DFT results

Within MS0, the RuSeTe(001) surface [P213] (6.2 Å thin film) (remark: doubtful: it includes the strain energy of another functional's geometry) is found to have a specific surface energy of 0.95 J m-2.
Within DFT (PBEsol), a neutral Al vacancy in Y3Au2Al [P4/mmm] (24-atom cell, from the pure elements) is found to have a defect formation energy of 1.48 eV.
Within r2SCAN meta-GGA, the neutral C_{i} defect in Ti10PdSb5 (titanium palladium antimonide) [C2] (supercell size: 32 atoms, reference: pure elements) is found to have a defect formation energy of 1.04 eV.
Within vdW-DF-cx, tetragonal SnO is found to have a DOS near E_F (about ±0.4 eV) of 0.053 states/eV per atom.